First-principles data

GGA-PBEsol predicts that κ-Co3AlC (Pm-3m) has a volume of 10.1 Å³/atom. MACE-MPA-0 (machine-learned potential) gives rhombohedral Al6As6GaP (R3m) a volume of 23.0 Å³/atom.